Computed values

| Crystal | Space group | Functional | n-type doping limit below the conduction band minimum [eV] | p-type Fermi level limit above E$_{v}$ [eV] |
|---|---|---|---|---|
| Lu3Al5O12 | Ia-3d | the study of doping limits (r²SCAN, against HSE06's band edges) | 0.31 | 0.83 |